MACE-MPA-0 (machine-learned potential) predicts that GeMnNa2S4 (I-42m) (-3.6% biaxial strain in the (110) plane) has a volume per atom of 20.2 Å³ per atom.
DFT-r2SCAN gives AuCl6Cs2P (P4/mmm) a volume per atom of 27.7 Å³ per atom.